{"compound": "CoZrH3", "space_group": "Cmcm", "system": "without spin polarization", "method": "LDA (VWN)", "remark": "doubtful: it includes the strain energy of another functional's geometry", "energy relative to the ferromagnetic start [meV per Co atom]": -1.03}